{"compound": "monoclinic La4YLuO9", "space_group": "Cm", "system": "(100) in-plane biaxial strain of +1%", "method": "GGA-PBEsol", "maximum first-shell bond length around yttrium [Å]": 2.244, "ε⊥ (normal to the (100) plane) [%]": -1.085}
{"compound": "orthorhombic Zn3Pt3Si2", "space_group": "Pmmm", "method": "MACE-MPA-0 (machine-learned potential)", "bulk modulus B0 [GPa]": 160}
{"compound": "tetragonal MgSnO2", "space_group": "P4/nmm", "method": "rev-vdW-DF2", "conduction-band effective mass [m0]": 0.48}
{"compound": "orthorhombic W2IrPt", "space_group": "Pmm2", "system": "(100) in-plane biaxial strain of -2.25%, no out-of-plane cell relaxation", "method": "PET-MAD-S 1.6 (machine-learned potential)", "E(ε) − E(0) [meV per atom]": 34.09, "direction-averaged in-plane stress σip (positive for tension) [GPa]": -16.91}